First-principles data

crystal; symmetry; functional; remark; energy of formation [eV per atom]
ZrTi2Ru; P4/mmm; WC; doubtful: it includes the strain energy of another functional's geometry; -0.35
CdAlSbS; R3m; r2SCAN+rVV10; doubtful: it includes the strain energy of another functional's geometry; -0.57
Ti2Hg; I4/mmm; r2SCAN meta-GGA; -; -0.12
CaNb2Ir2; I4/mmm; r2SCAN meta-GGA; -; -0.55
HfTiCN; P2/m; r2SCAN meta-GGA; -; -1.52
Sc4NS3; Cmmm; r2SCAN meta-GGA; -; -2.10
Ta2MoIr; P4/mmm; r2SCAN meta-GGA; -; -0.42
Ti3Mo; Amm2; WC; doubtful: it includes the strain energy of another functional's geometry; -0.01
Cd3S2Se; P31m; GGA-PBEsol; -; -0.62
AgInTe2O8; C2/m; HSE06 hybrid DFT; -; -0.81
InAl3BN5; R3m; GGA-PBEsol; -; -0.82
YSc2GaN; P4/mmm; r2SCAN meta-GGA; -; -1.23
LuOsH6; R-3m; HSE06 hybrid DFT; doubtful: it includes the strain energy of another functional's geometry; -0.19
Li2LaLuTe4; P2/m; r2SCAN+D3(BJ); doubtful: it includes the strain energy of another functional's geometry; -1.52
SrGaSi; I4_1md; HSE06 hybrid DFT; doubtful: it includes the strain energy of another functional's geometry; -0.43
ZrNiSi2; P4/nmm; r2SCAN meta-GGA; -; -0.68